DFT-r2SCAN predicts that Ca3Gd4O9 (space group R3, rhombohedral) has a u_rms of Ca along c at 298 K of 0.110 Å, a Ca RMS displacement ⊥ c at 298 K of 0.093 Å, a u_rms of Gd along c at 298 K of 0.074 Å, a Gd RMS displacement ⊥ c at 298 K of 0.075 Å, a u_rms of O along c at 298 K of 0.128 Å and an O RMS displacement ⊥ c at 298 K of 0.104 Å.

DFT-r2SCAN gives Li8NbO6 (space group P-1, triclinic) a r.m.s. amplitude of vibration of lithium parallel to the a axis at 298 K of 0.111 Å, an rms displacement of Li along the b axis at 298 K of 0.114 Å, a u_rms of Li along c at 298 K of 0.107 Å, a r.m.s. amplitude of vibration of niobium parallel to the a axis at 298 K of 0.064 Å, an rms displacement of Nb along the b axis at 298 K of 0.060 Å and a u_rms of Nb along c at 298 K of 0.060 Å.

r2SCAN+rVV10 predicts that Br5CsHg2 (space group P21/m, monoclinic) has a r.m.s. amplitude of vibration of cesium parallel to the a axis at 298 K of 0.231 Å, an rms displacement of Cs along the b axis at 298 K of 0.179 Å, a u_rms of Cs along c at 298 K of 0.185 Å, a r.m.s. amplitude of vibration of mercury parallel to the a axis at 298 K of 0.173 Å, an rms displacement of Hg along the b axis at 298 K of 0.239 Å and a u_rms of Hg along c at 298 K of 0.228 Å.

DFT-r2SCAN predicts that HfO4Sn (space group Cmmm, orthorhombic) has a r.m.s. amplitude of vibration of oxygen parallel to the a axis at 298 K of 0.077 Å, an rms displacement of O along the b axis at 298 K of 0.077 Å and a u_rms of O along c at 298 K of 0.064 Å.

DFT-r2SCAN gives CeO6Ti2 (space group C2/c, monoclinic) a r.m.s. amplitude of vibration of oxygen parallel to the a axis at 298 K of 0.084 Å, an rms displacement of O along the b axis at 298 K of 0.083 Å and a u_rms of O along c at 298 K of 0.080 Å.

DFT-r2SCAN gives IrLu6O12 (space group R-3, rhombohedral) a u_rms of Lu along c at 298 K of 0.063 Å, a Lu RMS displacement ⊥ c at 298 K of 0.067 Å, a u_rms of Ir along c at 298 K of 0.052 Å, an Ir RMS displacement ⊥ c at 298 K of 0.052 Å, a u_rms of O along c at 298 K of 0.075 Å and an O RMS displacement ⊥ c at 298 K of 0.079 Å.

DFT-r2SCAN predicts that ordered Mg0.75Zn0.25O (space group Pmmm, orthorhombic) has a r.m.s. amplitude of vibration of oxygen parallel to the a axis at 298 K of 0.065 Å, an rms displacement of O along the b axis at 298 K of 0.065 Å and a u_rms of O along c at 298 K of 0.065 Å.

r2SCAN+U+rVV10 predicts that Co5NiO12 (space group P-1, triclinic) has a r.m.s. amplitude of vibration of oxygen parallel to the a axis at 298 K of 0.070 Å, an rms displacement of O along the b axis at 298 K of 0.070 Å and a u_rms of O along c at 298 K of 0.088 Å.

DFT-r2SCAN predicts that BeSeO3·H2O (space group P212121) has a r.m.s. amplitude of vibration of beryllium parallel to the a axis at 298 K of 0.113 Å, an rms displacement of Be along the b axis at 298 K of 0.093 Å, a u_rms of Be along c at 298 K of 0.093 Å, a r.m.s. amplitude of vibration of hydrogen parallel to the a axis at 298 K of 0.171 Å, an rms displacement of H along the b axis at 298 K of 0.144 Å and a u_rms of H along c at 298 K of 0.165 Å.

r2SCAN+rVV10 predicts that In3Sc2Se6Y (space group C2/m, monoclinic) has a r.m.s. amplitude of vibration of indium parallel to the a axis at 298 K of 0.162 Å, an rms displacement of In along the b axis at 298 K of 0.163 Å, a u_rms of In along c at 298 K of 0.240 Å, a r.m.s. amplitude of vibration of selenium parallel to the a axis at 298 K of 0.100 Å, an rms displacement of Se along the b axis at 298 K of 0.101 Å and a u_rms of Se along c at 298 K of 0.112 Å.

DFT-r2SCAN predicts that AgCrS4Sn (space group Imma, orthorhombic) has a r.m.s. amplitude of vibration of tin parallel to the a axis at 298 K of 0.099 Å, an rms displacement of Sn along the b axis at 298 K of 0.084 Å, a u_rms of Sn along c at 298 K of 0.087 Å, a r.m.s. amplitude of vibration of sulfur parallel to the a axis at 298 K of 0.088 Å, an rms displacement of S along the b axis at 298 K of 0.088 Å and a u_rms of S along c at 298 K of 0.088 Å.

r2SCAN+U predicts that olivine-type AsLiNiO4 has a r.m.s. amplitude of vibration of lithium parallel to the a axis at 298 K of 0.163 Å, an rms displacement of Li along the b axis at 298 K of 0.127 Å, a u_rms of Li along c at 298 K of 0.109 Å, a r.m.s. amplitude of vibration of nickel parallel to the a axis at 298 K of 0.068 Å, an rms displacement of Ni along the b axis at 298 K of 0.071 Å and a u_rms of Ni along c at 298 K of 0.071 Å.

r2SCAN+rVV10 predicts that BaFe2Se3 (space group Pmc21, orthorhombic) has a r.m.s. amplitude of vibration of selenium parallel to the a axis at 298 K of 0.108 Å, an rms displacement of Se along the b axis at 298 K of 0.123 Å and a u_rms of Se along c at 298 K of 0.131 Å.

r2SCAN+rVV10 gives MnSbSe4 (space group C2/m, monoclinic) a r.m.s. amplitude of vibration of selenium parallel to the a axis at 298 K of 0.111 Å, an rms displacement of Se along the b axis at 298 K of 0.100 Å and a u_rms of Se along c at 298 K of 0.105 Å.

DFT-r2SCAN gives BeO4Zn3 (space group Pmn21, orthorhombic) a r.m.s. amplitude of vibration of oxygen parallel to the a axis at 298 K of 0.075 Å, an rms displacement of O along the b axis at 298 K of 0.075 Å and a u_rms of O along c at 298 K of 0.076 Å.

DFT-r2SCAN predicts that Ca2InOsO6 (space group P21/c) has a r.m.s. amplitude of vibration of calcium parallel to the a axis at 298 K of 0.083 Å, an rms displacement of Ca along the b axis at 298 K of 0.077 Å, a u_rms of Ca along c at 298 K of 0.087 Å, a r.m.s. amplitude of vibration of indium parallel to the a axis at 298 K of 0.063 Å, an rms displacement of In along the b axis at 298 K of 0.060 Å and a u_rms of In along c at 298 K of 0.065 Å.

DFT-r2SCAN predicts that F6PdSrZn (space group P312, trigonal) has a u_rms of F along c at 298 K of 0.149 Å and a F RMS displacement ⊥ c at 298 K of 0.131 Å.

DFT-r2SCAN predicts that BaN7Si4Y (space group P63mc, hexagonal) has a u_rms of Ba along c at 298 K of 0.067 Å, a Ba RMS displacement ⊥ c at 298 K of 0.069 Å, a u_rms of Y along c at 298 K of 0.056 Å, an Y RMS displacement ⊥ c at 298 K of 0.058 Å, a u_rms of Si along c at 298 K of 0.053 Å and a Si RMS displacement ⊥ c at 298 K of 0.054 Å.

DFT-r2SCAN predicts that Ir2S3 (space group Pbcn) has a r.m.s. amplitude of vibration of iridium parallel to the a axis at 298 K of 0.051 Å, an rms displacement of Ir along the b axis at 298 K of 0.049 Å, a u_rms of Ir along c at 298 K of 0.051 Å, a r.m.s. amplitude of vibration of sulfur parallel to the a axis at 298 K of 0.057 Å, an rms displacement of S along the b axis at 298 K of 0.056 Å and a u_rms of S along c at 298 K of 0.057 Å.

r2SCAN+rVV10 gives CaIn2Se4 (space group Cccm, orthorhombic) a r.m.s. amplitude of vibration of calcium parallel to the a axis at 298 K of 0.152 Å, an rms displacement of Ca along the b axis at 298 K of 0.139 Å, a u_rms of Ca along c at 298 K of 0.120 Å, a r.m.s. amplitude of vibration of indium parallel to the a axis at 298 K of 0.091 Å, an rms displacement of In along the b axis at 298 K of 0.131 Å and a u_rms of In along c at 298 K of 0.129 Å.

r2SCAN+rVV10 predicts that Ba2MgBiAs (space group Cmc21) has a r.m.s. amplitude of vibration of bismuth parallel to the a axis at 298 K of 0.099 Å, an rms displacement of Bi along the b axis at 298 K of 0.112 Å, a u_rms of Bi along c at 298 K of 0.103 Å, a r.m.s. amplitude of vibration of arsenic parallel to the a axis at 298 K of 0.096 Å, an rms displacement of As along the b axis at 298 K of 0.113 Å and a u_rms of As along c at 298 K of 0.117 Å.

r2SCAN+U predicts that nickel(II) tungstate (NiWO4) (space group C2/m, monoclinic) has a r.m.s. amplitude of vibration of nickel parallel to the a axis at 298 K of 0.067 Å, an rms displacement of Ni along the b axis at 298 K of 0.069 Å, a u_rms of Ni along c at 298 K of 0.066 Å, a r.m.s. amplitude of vibration of tungsten parallel to the a axis at 298 K of 0.061 Å, an rms displacement of W along the b axis at 298 K of 0.060 Å and a u_rms of W along c at 298 K of 0.058 Å.

DFT-r2SCAN predicts that lithium indium molybdate (LiInMo2O8) (space group C2/c, monoclinic) has a r.m.s. amplitude of vibration of lithium parallel to the a axis at 298 K of 0.130 Å, an rms displacement of Li along the b axis at 298 K of 0.153 Å, a u_rms of Li along c at 298 K of 0.122 Å, a r.m.s. amplitude of vibration of indium parallel to the a axis at 298 K of 0.067 Å, an rms displacement of In along the b axis at 298 K of 0.073 Å and a u_rms of In along c at 298 K of 0.072 Å.

r2SCAN+U gives MnO6TeZn2 (space group C2/c, monoclinic) a r.m.s. amplitude of vibration of tellurium parallel to the a axis at 298 K of 0.065 Å, an rms displacement of Te along the b axis at 298 K of 0.059 Å, a u_rms of Te along c at 298 K of 0.056 Å, a r.m.s. amplitude of vibration of oxygen parallel to the a axis at 298 K of 0.090 Å, an rms displacement of O along the b axis at 298 K of 0.082 Å and a u_rms of O along c at 298 K of 0.079 Å.

r2SCAN+rVV10 gives BrCa2ClF2 (space group P4mm, tetragonal) a u_rms of Ca along c at 298 K of 0.117 Å, a Ca RMS displacement ⊥ c at 298 K of 0.088 Å, a u_rms of Br along c at 298 K of 0.108 Å, a Br RMS displacement ⊥ c at 298 K of 0.103 Å, a u_rms of Cl along c at 298 K of 0.114 Å and a Cl RMS displacement ⊥ c at 298 K of 0.108 Å.

DFT-r2SCAN gives Cd2O5U (space group C2/c, monoclinic) a r.m.s. amplitude of vibration of cadmium parallel to the a axis at 298 K of 0.090 Å, an rms displacement of Cd along the b axis at 298 K of 0.097 Å, a u_rms of Cd along c at 298 K of 0.130 Å, a r.m.s. amplitude of vibration of uranium parallel to the a axis at 298 K of 0.076 Å, an rms displacement of U along the b axis at 298 K of 0.078 Å and a u_rms of U along c at 298 K of 0.073 Å.

DFT-r2SCAN gives distrontium cerate (Sr2CeO4) (space group Pbam, orthorhombic) a r.m.s. amplitude of vibration of strontium parallel to the a axis at 298 K of 0.074 Å, an rms displacement of Sr along the b axis at 298 K of 0.087 Å, a u_rms of Sr along c at 298 K of 0.076 Å, a r.m.s. amplitude of vibration of cerium parallel to the a axis at 298 K of 0.073 Å, an rms displacement of Ce along the b axis at 298 K of 0.068 Å and a u_rms of Ce along c at 298 K of 0.058 Å.

DFT-r2SCAN predicts that FeB (space group Cmcm) has a r.m.s. amplitude of vibration of iron parallel to the a axis at 298 K of 0.055 Å, an rms displacement of Fe along the b axis at 298 K of 0.051 Å, a u_rms of Fe along c at 298 K of 0.058 Å, a r.m.s. amplitude of vibration of boron parallel to the a axis at 298 K of 0.066 Å, an rms displacement of B along the b axis at 298 K of 0.067 Å and a u_rms of B along c at 298 K of 0.058 Å.

r2SCAN+U gives Li2NiO3 (space group C2/m, monoclinic) a r.m.s. amplitude of vibration of lithium parallel to the a axis at 298 K of 0.108 Å, an rms displacement of Li along the b axis at 298 K of 0.103 Å, a u_rms of Li along c at 298 K of 0.105 Å, a r.m.s. amplitude of vibration of nickel parallel to the a axis at 298 K of 0.049 Å, an rms displacement of Ni along the b axis at 298 K of 0.049 Å and a u_rms of Ni along c at 298 K of 0.053 Å.

r2SCAN+rVV10 predicts that GaInSe4Zn (space group I-4, tetragonal) has a u_rms of Zn along c at 298 K of 0.122 Å, a Zn RMS displacement ⊥ c at 298 K of 0.114 Å, a u_rms of In along c at 298 K of 0.101 Å, an In RMS displacement ⊥ c at 298 K of 0.113 Å, a u_rms of Ga along c at 298 K of 0.105 Å and a Ga RMS displacement ⊥ c at 298 K of 0.102 Å.

DFT-r2SCAN gives Sm2O2(CN2) (space group P-3m1) a u_rms of N along c at 298 K of 0.079 Å and a N RMS displacement ⊥ c at 298 K of 0.113 Å.

DFT-r2SCAN gives NPSr2Zn (space group P21/m, monoclinic) a r.m.s. amplitude of vibration of strontium parallel to the a axis at 298 K of 0.095 Å, an rms displacement of Sr along the b axis at 298 K of 0.088 Å, a u_rms of Sr along c at 298 K of 0.089 Å, a r.m.s. amplitude of vibration of zinc parallel to the a axis at 298 K of 0.082 Å, an rms displacement of Zn along the b axis at 298 K of 0.092 Å and a u_rms of Zn along c at 298 K of 0.098 Å.